Calculations on the silver aluminum selenide AgAlSe<sub>2</sub> in P-4m2 with GGA-PBEsol yield a Hill shear modulus of 17.93 GPa, a Young's modulus (Voigt–Reuss–Hill average) of 49.09 GPa, a single-crystal elastic constant C11 of 93.87 GPa, a single-crystal elastic constant C12 of 35.11 GPa and a single-crystal elastic constant C13 of 54.67 GPa. With PET-OMat-S (machine-learned potential), we obtain for the hafnium cobalt nickel silicide HfCoNiSi<sub>2</sub> in I-4m2 a Hill shear modulus of 81.22 GPa, a Young's modulus (Voigt–Reuss–Hill average) of 211.6 GPa, a single-crystal elastic constant C11 of 252.8 GPa, a single-crystal elastic constant C12 of 124.3 GPa, a single-crystal elastic constant C13 of 146.1 GPa and a single-crystal elastic constant C33 of 275.7 GPa. With LDA, we obtain for the scandium indium yttrium nitride Sc<sub>2</sub>InYN<sub>4</sub> in Cmmm a Hill shear modulus of 125.7 GPa, a Young's modulus (Voigt–Reuss–Hill average) of 312.9 GPa, a Poisson's ratio (Hill) of 0.245, a longitudinal wave velocity of the polycrystalline aggregate of 7.857 km/s and a v<sub>t</sub> (polycrystal) of 4.564 km/s. With GGA-PBEsol, we obtain for CaMg2As2 in P-3m1 a Hill shear modulus of 38.00 GPa, a Young's modulus (Voigt–Reuss–Hill average) of 92.13 GPa, a single-crystal elastic constant C11 of 107.5 GPa, a single-crystal elastic constant C12 of 35.68 GPa, a single-crystal elastic constant C13 of 27.35 GPa and a single-crystal elastic constant C33 of 88.19 GPa.